Computed values

Task: estimate the r²SCAN result for AgCuGaF$_6$ [C2/c].
Answer: conduction-band effective mass 44.00 m_e

Task: estimate the HSE06 result for SmYGeI$_2$ [P3m1] (remark: 4f levels left out).
Answer: calculated smallest direct band-gap energy E$_g$,dir 0.87 eV